DFT results

r2SCAN+D3(BJ) run on silver(II) hexafluoroantimonate (AgSb2F12) (space group P-1, No. 2), +0.8% biaxial strain parallel to (001) (remark: doubtful: the average over energy may be far from the value at the Fermi level itself, and can even change the other way) finished: electronic DOS in a window of about ±0.4 eV centered on the Fermi energy = 0.209 states/eV per atom